Simulation summary

formula & symmetry & method & electron-phonon resistivity at 300 K [micro-ohm cm] \\
\hline
Ti2NiSi2 & P4/mbm & r2SCAN meta-GGA & 48.9 \\